Computed values

crystal & case & method & remark & result \\
\hline
gaseous La(OEt)3 & name: triethoxolanthanum & B2GP-PLYP-D3(BJ)//ωB97X-D3(BJ) & not checked against measurements & vertical ionization energy 9.11 eV; adiabatic ionization energy 8.15 eV; vertical electron affinity 0.36 eV; adiabatic electron affinity 0.46 eV; anion vertical detachment energy 0.58 eV \\
gaseous S(NEtMe)2 & name: bis(ethylmethylamido)sulfur & r²SCAN-D4//ωB97X-D3(BJ) & not checked against measurements & vertical ionization energy 7.60 eV; adiabatic ionization energy 6.84 eV \\
gaseous RuCpEt & name: (cyclopentadienyl)(ethyl)ruthenium & CCSD(T)//ωB97X-D3(BJ) & not checked against measurements & vertical ionization energy 6.89 eV; adiabatic ionization energy 6.61 eV; vertical electron affinity 0.21 eV; adiabatic electron affinity 0.49 eV; anion vertical detachment energy 0.61 eV \\